When the (111) surface of Sc6Sn2O (space group Fm-3m) (top layer a half layer of O, then Sc3Sn) is calculated with r2SCAN meta-GGA, the outward displacement of the outermost O atoms relative to the slab centre is -0.43 angstrom.
We ran HSE06 hybrid DFT on a random substitutional alloy of Sb1.429Bi2.571GeTe7 (space group P-3m1) and found that its calculated Eg bowing factor is -0.03 eV.
When the (001) surface of SrLaGaS4 (space group P21/m) (top layer Sr, then S) is calculated with r²SCAN+rVV10, the γ_surf is 0.62 J m-2.
When the (001) surface of Ta12O29 (space group C2/m) (top layer 2 O, then O, 2 O and 3 Ta) is calculated with r2SCAN meta-GGA, the vacuum work function is 2.46 eV.
We ran r²SCAN+rVV10 on a neutral As vacancy in β′-As2Te3 (space group P21/m) (site 2e at 0.39 0.25 0.21, As-rich) and found that its unrelaxed defect formation energy is 1.34 eV.
When an yttrium interstitial (Y_i) in YSc3O6 (space group P21/m) is calculated with r²SCAN with HSE06 band edges (remark: further charges may be stable), the unpaired-electron count n_unp at a net charge of +3 is 0.00 and the unpaired-electron count n_unp at a net charge of +2 is 1.
When the (112) surface of C16H12MnN2O4 (space group P-1) (top layer H (out of CH), then O (out of OH2), N, a half layer of C, H, 2 H (out of OH2), C (out of CH) and C, from the bulk band edges) is calculated with r²SCAN+rVV10, the ionization potential is 4.97 eV.
We ran r2SCAN meta-GGA on V_Al-mediated Ge_Al diffusion in θ-Al2O3 (q = -2) and found that its ΔEm ([0 1 0] direction) is 3.01 eV, its energy of the highest-lying transition state in which the impurity atom moves is 3.01 eV, its Em in the (1 0 0) plane (upper bound) is 3.51 eV and its Em (3D, upper bound) is 3.55 eV.
When a lithium substitutional on strontium (Li_Sr) in Sr(NO3)2 (space group Pa-3) is calculated with DD-RSH-CAM (remark: further charges may be stable), the (0/-) charge transition level above the VBM is 3.13 eV and the (0/-) charge transition level below the CBM is 6.13 eV.
When the (110) surface of NiCoCr4S8 (space group F-43m) (top layer 2 S, then 2 Cr and, on the other side, top layer NiCoCr2S4, then 2 S) is calculated with r2SCAN meta-GGA, the average surface energy is 1.03 J m-2 and the tensile surface stress averaged over both faces and all in-plane directions is 0.3 N/m.
We ran r2SCAN meta-GGA on the (110) surface of Sc3Ge7 (space group Cmmm) (top layer a half layer of Ge, then Ge and Sc) and found that its γ_surf is 0.92 J m-2.
We ran HSE06 hybrid DFT on the (110) surface of RbAuO (space group I4/mmm) (top layer Rb2AuO2, then 2 Au, from the bulk band edges) and found that its ionization potential is 4.08 eV.